MACE-MPA-0 (machine-learned potential) run on SiSn (P6₃mc) (remark: without LO-TO splitting) finished: highest Γ-point phonon frequency = 304 cm-1